Simulation summary

Calculations on the Mg-Zr-Pd-Ag compound MgZrPdAg in F-43m, #216 with PET-OMAD-S (machine-learned potential) yield a Hill-averaged shear modulus GH of 34.22 GPa, a VRH-averaged elastic modulus E of 93.08 GPa, a c11 of 139.3 GPa, a c12 of 96.80 GPa, a c44 of 47.09 GPa and a Poisson's ratio (Hill) of 0.360. Calculations on TaTi3Sb2P2 in P3m1, #156 with PET-OMat-S (machine-learned potential) yield a Hill-averaged shear modulus GH of 66.92 GPa, a VRH-averaged elastic modulus E of 169.1 GPa, a c11 of 183.8 GPa, a c12 of 74.00 GPa, a c13 of 94.25 GPa and a c33 of 181.8 GPa. Calculations on Sr2Zn2In2GaSn3 in C2, #5 with PET-OMat-S (machine-learned potential) yield a Hill-averaged shear modulus GH of 11.54 GPa, a VRH-averaged elastic modulus E of 31.58 GPa, a Poisson's ratio (Hill) of 0.369, a vL (polycrystal) of 3.061 km/s, a speed of sound (shear waves, polycrystal) of 1.395 km/s and a θD from elastic constants of 156.2 K. Calculations on ordered Mg0.4Cd0.6Se0.4S0.6 in Cm, #8 with PET-OMat-S (machine-learned potential) yield a Hill-averaged shear modulus GH of 17.15 GPa, a VRH-averaged elastic modulus E of 46.13 GPa, a highest Γ-point phonon frequency of the simulation cell of 325.7 cm^-1, an enthalpy of mixing ΔH_mix from the Cm end members Mg2Cd3Se5 and Mg2Cd3S5 of 3.342 meV per atom, a Poisson's ratio (Hill) of 0.345 and a vL (polycrystal) of 4.235 km/s. Calculations on ordered Mg0.5Zn0.5Se in P3m1, #156 with PET-OMAD-S (machine-learned potential) yield a Hill-averaged shear modulus GH of 18.03 GPa, a VRH-averaged elastic modulus E of 48.59 GPa, a total-energy difference E − E_P-4m2 of 3.57 meV per atom, a Poisson's ratio (Hill) of 0.348, a vL (polycrystal) of 4.266 km/s and a speed of sound (shear waves, polycrystal) of 2.062 km/s. With PET-OMAD-S (machine-learned potential), we obtain for KNa7Se4 in P-43m a Hill-averaged shear modulus GH of 11.39 GPa, a VRH-averaged elastic modulus E of 29.35 GPa, a highest Γ-point phonon frequency of the simulation cell of 206.6 cm^-1, an enthalpy of mixing ΔH_mix from the Fm-3m end members Na2Se and K2Se of 18.69 meV per atom, a Poisson's ratio (Hill) of 0.288 and a vL (polycrystal) of 3.835 km/s. With DFT (PBEsol), we obtain for AlGa2P2Sb in Cm, #8 a Hill-averaged shear modulus GH of 42.11 GPa, a VRH-averaged elastic modulus E of 105.8 GPa, a Poisson's ratio (Hill) of 0.256, an empirically estimated Vickers hardness of 6.358 GPa and a vL (polycrystal) of 5.489 km/s. Calculations on CsAsN2 in Fd-3m, #227 with DFT (LDA) yield a Hill-averaged shear modulus GH of 74.77 GPa, a VRH-averaged elastic modulus E of 188.1 GPa, a c11 of 182.2 GPa, a c12 of 103.0 GPa and a c44 of 114.3 GPa. With MACE-MPA-0 (machine-learned potential), we obtain for ordered CsK0.5Rb0.5Te in P-4m2, #115 a Hill-averaged shear modulus GH of 3.22 GPa, a VRH-averaged elastic modulus E of 8.84 GPa, a c11 of 15.94 GPa, a c12 of 11.35 GPa, a c13 of 8.16 GPa and a c33 of 19.12 GPa. Calculations on MgAgCl3 (magnesium silver chloride) in P-31m, #162 with PET-MAD-S 1.6 (machine-learned potential) yield a Hill-averaged shear modulus GH of 6.05 GPa, a VRH-averaged elastic modulus E of 16.61 GPa, a c11 of 63.46 GPa, a c12 of 28.44 GPa, a c13 of 8.19 GPa and a c33 of 20.03 GPa. With SevenNet-l3i5 (machine-learned potential), we obtain for CaRhNiSi2 (calcium rhodium nickel silicide) in I-4m2, #119 a Hill-averaged shear modulus GH of 45.79 GPa, a VRH-averaged elastic modulus E of 121.0 GPa, a c11 of 178.5 GPa, a c12 of 74.71 GPa, a c13 of 87.51 GPa and a c33 of 157.5 GPa. With DFT (r2SCAN), we obtain for ordered Ga0.5Al0.5As0.5Sb0.5 in Pmm2, #25 a Hill-averaged shear modulus GH of 38.64 GPa, a VRH-averaged elastic modulus E of 96.17 GPa, a Poisson's ratio (Hill) of 0.244, an empirically estimated Vickers hardness of 5.834 GPa and a vL (polycrystal) of 4.934 km/s. With DFT (PBEsol), we obtain for Mg2CdZnO4 in R-3m a Hill-averaged shear modulus GH of 76.34 GPa, a VRH-averaged elastic modulus E of 197.8 GPa, a c11 of 271.7 GPa, a c12 of 106.4 GPa and a c13 of 98.75 GPa. With PET-MAD-S 1.6 (machine-learned potential), we obtain for Ca2MgSi3 (calcium magnesium silicide) in R-3m, #166 a Hill-averaged shear modulus GH of 36.85 GPa, a VRH-averaged elastic modulus E of 90.97 GPa, a c11 of 90.82 GPa, a c12 of 34.77 GPa, a c13 of 28.38 GPa and a c33 of 160.9 GPa. Calculations on ordered Na0.5Li0.5NbO2 in P-6m2, #187 (2 + 2 superlattice) with PET-MAD-S 1.6 (machine-learned potential) yield a Hill-averaged shear modulus GH of 93.58 GPa, a VRH-averaged elastic modulus E of 228.3 GPa, a Poisson's ratio (Hill) of 0.220, a vL (polycrystal) of 6.781 km/s, a speed of sound (shear waves, polycrystal) of 4.064 km/s and a θD from elastic constants of 616.3 K. With EAM (force field), we obtain for the Ag-Al compound Ag7Al in Fm-3m, #225 a Hill-averaged shear modulus GH of 30.27 GPa, a VRH-averaged elastic modulus E of 82.41 GPa, a c11 of 121.0 GPa, a c12 of 87.87 GPa, a c44 of 45.30 GPa and a Poisson's ratio (Hill) of 0.361. Calculations on MgNi2O3 (magnesium nickel oxide) in C2/m, #12 with PET-OMat-S (machine-learned potential) yield a Hill-averaged shear modulus GH of 95.34 GPa, a VRH-averaged elastic modulus E of 240.5 GPa, a Poisson's ratio (Hill) of 0.261, a vL (polycrystal) of 7.301 km/s, a speed of sound (shear waves, polycrystal) of 4.149 km/s and a θD from elastic constants of 648.9 K. Calculations on the Mg-Pt-Au-Ga compound Mg2PtAuGa in C2/c, #15 with PET-OMat-S (machine-learned potential) yield a Hill-averaged shear modulus GH of 33.01 GPa, a VRH-averaged elastic modulus E of 87.84 GPa, a highest Γ-point phonon frequency of the simulation cell of 275.4 cm^-1, an enthalpy of mixing ΔH_mix from the Immm end members Mg2Pt2Ga and Mg2Au2Ga of 1.571 meV per atom, a Poisson's ratio (Hill) of 0.331 and a vL (polycrystal) of 3.783 km/s. With PET-MAD-S 1.6+D3(BJ) (machine-learned potential), we obtain for KZn2AlS4 (potassium zinc aluminum sulfide) in I-42m, #121 a Hill-averaged shear modulus GH of 15.22 GPa, a VRH-averaged elastic modulus E of 41.36 GPa, a c11 of 100.2 GPa, a c12 of 57.93 GPa, a c13 of 47.30 GPa and a c33 of 39.35 GPa. With MACE-MPA-0 (machine-learned potential), we obtain for RbBaSrO6Br in R3m, #160 a Hill-averaged shear modulus GH of 22.68 GPa, a VRH-averaged elastic modulus E of 58.46 GPa, a Poisson's ratio (Hill) of 0.289, a vL (polycrystal) of 4.126 km/s, a speed of sound (shear waves, polycrystal) of 2.248 km/s and a θD from elastic constants of 284.9 K. With PET-OMat-S (machine-learned potential), we obtain for Mg3Hg3S4Se2 in P4mm, #99 a Hill-averaged shear modulus GH of 28.09 GPa, a VRH-averaged elastic modulus E of 72.50 GPa, a c11 of 112.6 GPa, a c12 of 43.24 GPa, a c13 of 41.03 GPa and a c33 of 64.76 GPa. With MACE-MPA-0 (machine-learned potential), we obtain for CuAg2O in C2/m a Hill-averaged shear modulus GH of 26.95 GPa, a VRH-averaged elastic modulus E of 73.78 GPa, a highest Γ-point phonon frequency of the simulation cell of 392.0 cm^-1, an enthalpy of mixing ΔH_mix from the P-31m end members Ag3O and Cu3O of 4.937 meV per atom, a Poisson's ratio (Hill) of 0.369 and a vL (polycrystal) of 3.868 km/s. With PET-OMAD-S (machine-learned potential), we obtain for CdSnPAs in I212121 a Hill-averaged shear modulus GH of 26.67 GPa, a VRH-averaged elastic modulus E of 69.37 GPa, a Poisson's ratio (Hill) of 0.300, a vL (polycrystal) of 4.204 km/s, a speed of sound (shear waves, polycrystal) of 2.245 km/s and a θD from elastic constants of 250.6 K. Calculations on ordered Cd0.375Hg0.625S0.75Se0.25 in P3m1, #156 with Stillinger-Weber (force field) yield a Hill-averaged shear modulus GH of 27.79 GPa, a VRH-averaged elastic modulus E of 72.57 GPa, a c11 of 101.9 GPa, a c12 of 44.35 GPa, a c13 of 40.47 GPa and a c33 of 106.4 GPa. With PET-OMat-S (machine-learned potential), we obtain for the Pd-Ni-Sn compound PdNiSn4 in P4/mmm, #123 a Hill-averaged shear modulus GH of 9.82 GPa, a VRH-averaged elastic modulus E of 28.23 GPa, a c11 of 85.20 GPa, a c12 of 74.61 GPa, a c13 of 62.69 GPa and a c33 of 96.77 GPa. With PET-MAD-S 1.6 (machine-learned potential), we obtain for Ir3Ge (iridium germanide) in I4/mcm, #140 a Hill-averaged shear modulus GH of 108.2 GPa, a VRH-averaged elastic modulus E of 283.8 GPa, a c11 of 398.6 GPa, a c12 of 168.5 GPa, a c13 of 171.2 GPa and a c33 of 443.6 GPa. Calculations on Au3VTe4 in P-43m with vdW-DF yield a Hill-averaged shear modulus GH of 10.22 GPa, a VRH-averaged elastic modulus E of 27.45 GPa, a c11 of 40.83 GPa, a c12 of 23.23 GPa and a c44 of 11.29 GPa. Calculations on Rb3SbSe4 in I-43m, #217 with PET-OMAD-S (machine-learned potential) yield a Hill-averaged shear modulus GH of 3.24 GPa, a VRH-averaged elastic modulus E of 8.94 GPa, a c11 of 28.65 GPa, a c12 of 4.51 GPa, a c44 of 0.75 GPa and a Poisson's ratio (Hill) of 0.381. With EAM (force field), we obtain for the Fe-Pd-Pt compound FePdPt2 in P4/mmm, #123 a Hill-averaged shear modulus GH of 73.90 GPa, a VRH-averaged elastic modulus E of 202.5 GPa, a c11 of 319.7 GPa, a c12 of 226.2 GPa, a c13 of 230.0 GPa and a c33 of 330.9 GPa. With PET-MAD-S 1.6 (machine-learned potential), we obtain for Cs2SI2Cl2Br2 in Fmmm, #69 a Hill-averaged shear modulus GH of 8.81 GPa, a VRH-averaged elastic modulus E of 22.16 GPa, a highest Γ-point phonon frequency of the simulation cell of 275.7 cm^-1, a Poisson's ratio (Hill) of 0.257, a vL (polycrystal) of 2.575 km/s and a speed of sound (shear waves, polycrystal) of 1.472 km/s. With PET-OMAD-S (machine-learned potential), we obtain for Sc3RhIn3Si2 (scandium rhodium indium silicide) in P-62m, #189 a Hill-averaged shear modulus GH of 49.74 GPa, a VRH-averaged elastic modulus E of 127.8 GPa, a c11 of 160.6 GPa, a c12 of 66.67 GPa, a c13 of 75.14 GPa and a c33 of 137.4 GPa. With PET-OMat-S (machine-learned potential), we obtain for the Ir-Co-Cu-Al compound Ir2CoCuAl4 in C222, #21 a Hill-averaged shear modulus GH of 79.56 GPa, a VRH-averaged elastic modulus E of 206.9 GPa, a Poisson's ratio (Hill) of 0.300, a vL (polycrystal) of 5.422 km/s, a speed of sound (shear waves, polycrystal) of 2.896 km/s and a θD from elastic constants of 405.0 K.